Task: estimate the GGA-PBEsol result for delafossite PdCoO2 (R-3m, No. 166).
Answer: lattice constant a 2.813 Å, lattice constant c 17.63 Å, density 8.133 g/cm³, mean distance to the nearest neighbour 1.909 Å and shortest distance between two atoms 1.885 Å
In the lab, it shows a = 2.83, c = 17.743 Å (delafossite).

Q: What does GGA-PBEsol give for Ti2AlC MAX phase?
A: The density of states within about 0.4 eV of the Fermi level is 0.394 states/eV per atom.

Q: What does r2SCAN meta-GGA give for S substituting for C in rock-salt HfC (Fm-3m) (1 in 27)?
A: The lattice constant a is 4.662 Å, the mean distance from the doped site to its 6 nearest neighbours is 2.471 Å and the change in volume per atom is 1.411 %.

Q: What does GGA-PBE give for lead-site indium in orthorhombic lead titanate (Cmm2, No. 35) (doped with 16.7% indium and biaxially strained by +1% in the (110) plane) (remark: doubtful)?
A: The largest spin moment on one atom is 0.387 μB.

Task: estimate the GGA-PBE result for NbAs2 (C2/m).
Answer: density of states within about 0.2 eV of the Fermi level 0.097 states/eV per atom

Q: What does revPBE give for the (101) surface of CsMn2P2 (I4/mmm) (7.3 Å film)?
A: The density of states within about 0.2 eV of the Fermi level is 0.415 states/eV per atom, the spin polarisation near the Fermi level is -49.42 % and the largest spin moment on one atom is 3.119 μB.

Q: What does r2SCAN meta-GGA give for tetragonal ordered Hf0.5Zr2.5SiO8 (I-4m2, No. 119)?
A: The density is 6.205 g/cm³, the mean distance to the nearest neighbour is 1.898 Å, the lattice constant a is 7.107 Å, the lattice constant c is 10.03 Å, the mean distance from Zr to its 4 nearest neighbours is 2.069 Å and the mean distance from Hf to its 4 nearest neighbours is 2.048 Å.

Q: What does GGA-PBEsol give for Ta3Hf3Sb2 (Pmm2)?
A: The density of states within about 0.4 eV of the Fermi level is 1.012 states/eV per atom.

Q: What does MS2 give for neutral antisite mercury on the aluminum sublattice in tetragonal HgAl2Se4 (I41/amd, No. 141) (28 atoms per supercell) (remark: doubtful: the moment doesn't fit the electron count, so bands are partly filled on this k-mesh)?
A: The net spin moment of the cell is 0.564 μB and the largest spin moment on one atom is 0.078 μB.

Q: What does mBJ give for magnesium-site sodium (12-fold site) in monoclinic Mg3Al2N4 (C2/c, No. 15) (x_Na = 8.33%) (remark: doubtful)?
A: The net spin moment of the cell is 1 μB.

Q: What does GGA-PBE give for NaLiTaNbO6 (R3) (remark: doubtful)?
A: The electron effective mass is 3.04 m_e.

Task: estimate the r2SCAN+rVV10 result for Se substituting for Te in Mo2S3Te (P3m1) (1 in 4) (remark: doubtful: it includes the strain energy of another functional's geometry).
Answer: substitution energy -1.04 eV

Q: What does SevenNet-0 (machine-learned potential) give for tetragonal LaSi2NbO8 (I-4m2, No. 119)?
A: The formation energy is -2.78 eV/atom.

Task: estimate the GGA-PBEsol result for tetragonal Ti2TaWN2 (P4mm, No. 99).
Answer: bulk modulus 239 GPa

Q: What does PET-OMAD-S (machine-learned potential) give for a neutral Zr vacancy in rock-salt ZrN (Fm-3m) (54-atom cell, N-rich)?
A: The formation energy is -0.53 eV.

Q: What does rev-vdW-DF2 give for a sheet of 3R-MoSe2 (R3m) (3 layers) (remark: doubtful)?
A: The electron affinity is 4.07 eV.